Simulation summary

1. substitutional Ag on the Pd site in a freestanding pentagonal PdS<sub>2</sub> monolayer: r2SCAN+rVV10+SOC (remark: such values missed their lab check) transition level above valence band (+1/0) -0.05 eV, transition level below conduction band (+1/0) 1.46 eV, transition level relative to the vacuum level (+1/0) -5.79 eV, transition level above valence band (0/-1) 1.40 eV, transition level below conduction band (0/-1) 0.01 eV, transition level relative to the vacuum level (0/-1) -4.35 eV
2. 4H-silicon carbide in P6<sub>3</sub>mc, F at an interstitial site paired with S at the C position, lowest-energy structure taken separately for each charge: DD-r2SCAN (remark: not checked against measurements) transition level above valence band (0/-1) 3.26 eV, pressure coefficient of the transition level's height above the valence band (0/-1) 5 meV/GPa, pressure coefficient of the transition level's depth below the conduction band (0/-1) -2 meV/GPa
3. β-silicon nitride, B at an interstitial site: r2SCAN with HSE06 band edges (remark: a lower state may be missing; the guest may have taken a host atom's site; an unsure finite-size correction; the host's gap may be too narrow) transition level above valence band (-3/-4) 4.95 eV, transition level below conduction band (-3/-4) 0.81 eV
4. F_Se point defect in unsupported puckered 2D GeSe: r2SCAN+rVV10+SOC (remark: such values missed their lab check) transition level above valence band (+1/0) 0.52 eV, transition level below conduction band (+1/0) 1.05 eV, transition level relative to the vacuum level (+1/0) -4.45 eV
5. bixbyite indium oxide, oxygen–indium divacancy, on In bonded to 6 O at 2.19 Å on average, magnetization 2 μB per cell at charge +3 and 1 μB per cell at charge +2: HISS (remark: the same atoms are lower as another defect; the host itself traps this carrier about as well; this method missed its lab check) transition level above valence band (+3/+2) 0.87 eV, transition level below conduction band (+3/+2) 2.68 eV
6. quartz (silica) in P3<sub>2</sub>21, Li at an interstitial site paired with Mg at the Si position, total spin moment of 1 μB in the 0 charge state and 0 μB in the -1 charge state: HISS (remark: this method missed its lab check) transition level above valence band (0/-1) 2.70 eV, transition level below conduction band (0/-1) 6.28 eV
7. ordered Hf<sub>0.5</sub>Zr<sub>0.5</sub>O<sub>2</sub> in Pc, O vacancy paired with La at the Zr position, 1Hf+2Zr-coordinated O site (mean 2.11 Å), net spin polarization 1 μB in the 0 charge state and 0 μB in the -1 charge state: HISS (remark: this method missed its lab check) transition level above valence band (0/-1) 5.23 eV, transition level below conduction band (0/-1) 1.26 eV
8. interstitially incorporated Nb in amorphous Si<sub>3</sub>N<sub>4</sub>, ensemble mean over amorphous models, lowest-energy site in each: HSE06 on r2SCAN geometries (remark: not checked against measurements; a learned potential made the glass; the guest binds to a flaw of the glass in some cells) transition level above valence band (+4/+3) 0.45 eV, transition level above valence band (+3/+2) 0.99 eV, transition level above valence band (+2/+1) 1.80 eV, transition level above valence band (+1/0) 2.36 eV
9. aluminum nitride (AlN), nitrogen–aluminum divacancy, N↑ − N↓ equivalent to 1 μB at q = +1 and 0 μB at q = 0, higher-lying local minimum at q = 0: DD-r2SCAN transition level above valence band (+1/0) 2.29 eV, transition level below conduction band (+1/0) 4.36 eV
10. cubic yttrium oxide in Ia-3, Hf at the Y position paired with Al at the Y position, lowest-energy structure taken separately for each charge: HSE (remark: not checked against measurements) transition level above valence band (+1/0) 5.05 eV, pressure coefficient of the transition level's height above the valence band (+1/0) 17 meV/GPa, pressure coefficient of the transition level's depth below the conduction band (+1/0) 12 meV/GPa
11. zinc oxide (ZnO), Sn at the Zn position paired with F at the O position, lowest-energy structure taken separately for each charge: r²SCAN (remark: the pair may not be bound; its two charges lie on unlike sites or axes; not checked against measurements) transition level above valence band (+3/+1) 0.51 eV, pressure coefficient of the transition level's height above the valence band (+3/+1) -37 meV/GPa, pressure coefficient of the transition level's depth below the conduction band (+3/+1) 47 meV/GPa
12. α-Al2O3 in R-3c, Mg on Al's site next to Si on Al's site, in its lowest form at each charge: HSE (remark: its two charges lie on unlike sites or axes; not checked against measurements) transition level above valence band (+1/0) 0.35 eV, pressure coefficient of the transition level's height above the valence band (+1/0) -11 meV/GPa, pressure coefficient of the transition level's depth below the conduction band (+1/0) 62 meV/GPa
13. zinc-blende ZnS in F-43m, Au at an interstitial site: DD-RSH-CAM (remark: a lower state may be missing; spin-orbit coupling matters here, and is left out; less sure for a partly filled d or f shell; a charge may not be stable; this method missed its lab check) transition level above valence band (+1/0) 3.46 eV, transition level below conduction band (+1/0) 0.63 eV, transition level above valence band (0/-1) 3.64 eV, transition level below conduction band (0/-1) 0.45 eV
14. magnesium aluminate spinel in Fd-3m, Br at the O position: G0W0 from r2SCAN + r2SCAN relaxation energies (remark: the carriers may be the host's own; a charge may not be stable; the host's gap may be too narrow; not converged with the cell's size; not checked against measurements) transition level above valence band (+2/+1) 0.35 eV
15. hafnium silicate (HfSiO<sub>4</sub>) in I4<sub>1</sub>/amd, H at an interstitial site paired with a Si antisite on the Hf site, lowest-energy structure taken separately for each charge: r²SCAN (remark: one charge would lose its carrier to a band; not checked against measurements) transition level above valence band (+2/+1) -0.24 eV, pressure coefficient of the transition level's height above the valence band (+2/+1) -6 meV/GPa, pressure coefficient of the transition level's depth below the conduction band (+2/+1) 31 meV/GPa
16. ferroelectric LiNbO3 in R3c, interstitial Fe: r2SCAN with HSE06 band edges (remark: a lower state may be missing; less sure for a partly filled d or f shell; the host's gap is unsure; the guest may have taken a host atom's site) transition level above valence band (+5/+3) 1.50 eV, transition level below conduction band (+5/+3) 3.53 eV, transition level above valence band (+3/+2) 3.29 eV, transition level below conduction band (+3/+2) 1.74 eV, transition level above valence band (+2/+1) 4.16 eV, transition level below conduction band (+2/+1) 0.87 eV
17. C-type lanthanum oxide, Hf at the La position, 8a site, CN = 6 (O), d<sub>avg</sub> = 2.45 Å: DD-RSH-CAM (remark: spin-orbit coupling matters here, and is left out; a less sure level; may be too shallow; less sure for a partly filled d or f shell; r2SCAN misplaces the host's 4f levels; the host's gap may be too wide; this method missed its lab check) transition level above valence band (+1/0) 5.33 eV, transition level below conduction band (+1/0) 0.89 eV
18. single Ni atom adsorbed on free-standing puckered SnS monolayer: dielectric-dependent range-separated hybrid r2SCAN (remark: the same atoms are lower as another defect; an unsure charge correction; such values missed their lab check) transition level above valence band (+2/+1) 0.48 eV, transition level below conduction band (+2/+1) 2.61 eV, transition level relative to the vacuum level (+2/+1) -5.20 eV
19. ordered Ga<sub>0.5</sub>Al<sub>0.5</sub>Sb in P-4m2, Sr at the Ga position, ordered phase of the alloy: DD-RSH-CAM (remark: spin-orbit coupling matters here, and is left out; may be too deep; this method missed its lab check) transition level above valence band (0/-1) 0.22 eV, transition level below conduction band (0/-1) 0.95 eV
20. YAG (Y3Al5O12) in Ia-3d, Sc on Y's site: HSE (remark: less sure for a partly filled d or f shell; the carriers may be the host's own; a charge may not be stable; the host's gap may be too narrow) transition level above valence band (+2/0) 0.54 eV, transition level below conduction band (+2/0) 5.75 eV, transition level above valence band (0/-1) 5.98 eV, transition level below conduction band (0/-1) 0.30 eV
21. wurtzite cadmium selenide, Mn at an interstitial site: r2SCAN+rVV10 with HSE06 band edges (remark: a lower state may be missing; spin-orbit coupling matters here, and is left out; less sure for a partly filled d or f shell) transition level above valence band (+2/+1) 1.49 eV, transition level below conduction band (+2/+1) 0.09 eV
22. monoclinic HfO2 in P21/c, La on Hf's site next to W on Hf's site, in its lowest form at each charge: DD-r2SCAN (remark: not checked against measurements) transition level above valence band (+1/0) 3.44 eV, pressure coefficient of the transition level's height above the valence band (+1/0) 4 meV/GPa, pressure coefficient of the transition level's depth below the conduction band (+1/0) 4 meV/GPa
23. stibnite Sb2S3 in Pnma, P on Sb's site, on the 4c site with 6 S neighbours at a mean 2.84 Å: DD-RSH-CAM (remark: a lower state may be missing) transition level above valence band (+2/0) 0.50 eV, transition level below conduction band (+2/0) 1.31 eV
24. extra Ir atom in organosilicate glass (SiCOH) with one methyl group to each Si, ensemble mean over amorphous models, lowest-energy site in each: r2SCAN+rVV10 on r2SCAN geometries (remark: not checked against measurements; the glass is a bond-switching model; inside a band) transition level above valence band (+2/+1) -0.55 eV